Simulation summary

[DFT (PBEsol)] BiSbSeTe2, free-standing 2D crystal, in-plane ε_xx = ε_yy = +1% (remark: without LO-TO splitting): highest-frequency Γ mode without LO–TO splitting = 175 cm^-1
[DFT (PBE)] NbSiC2 (P3m1), -1.2% biaxial strain in the (11-20) plane: out-of-plane strain ε_⊥ for the (11-20) orientation = 0.877 %
[DFT (r2SCAN)] β-Si3N4, pressurized to 6 GPa: electron effective mass m* = 0.49 m_0; vs measured: Si3N4 (amorphous): electron mass = 0.5 m_e (film, approximate value)
[DFT (PBEsol)] intermetallic TiTaCoAl (Pmmm) (remark: doubtful: it includes the strain energy of another functional's geometry): formation energy = -0.23 eV/atom
[DFT (PBEsol)] titanium oxide (TiO2) (P6222) (remark: doubtful): direction-averaged hole mass m_h (harmonic mean) = 1.679 m_0; vs measured: TiO2 (anatase, I41/amd): hole mass = 0.8 m_e (298 K)
[hybrid DFT (HSE06)] ordered In0.75Ga0.25N (P3m1), uniaxial [0001] strain of -0.8%: calculated VBM–CBM gap = 0.89 eV
[DFT (PBE)] ordered Sn0.5Ge0.5O2 (Cmmm), ε_biax = +1% in the (001) plane: frequency of the lowest Γ-point optical mode (negative values denote imaginary frequencies) = 124.5 cm^-1
[LAK] In5N2Sb3 (I-4m2): average DOS within approximately ±0.2 eV of the Fermi level = 0.273 states/eV per atom
[revPBE+D3] ordered Sn0.5Si0.5O2 (P21/c), ε_biax = -2.4% in the (001) plane: calculated VBM–CBM gap = 2.32 eV
[DFT (PBE)] lanthanum manganese vanadium oxide (La2MnVO6) (Fm-3m) (remark: not the ground state): atomic volume = 12.0 Å³ per atom
[DFT (PBE)] ordered Ta0.5Nb0.5Te4 (P422) (remark: without LO-TO splitting): highest-frequency Γ mode without LO–TO splitting = 208 cm^-1
[DFT (r2SCAN)] intermetallic TaCd3 (Pm-3m): unit-cell edge length a = 4.264 angstrom, crystallographic density D_x = 11.10 g cm⁻³, average nearest-neighbor distance = 3.015 angstrom, d_min(Cd–first shell) = 3.015 angstrom, d_max from Cd to its first coordination shell = 3.015 angstrom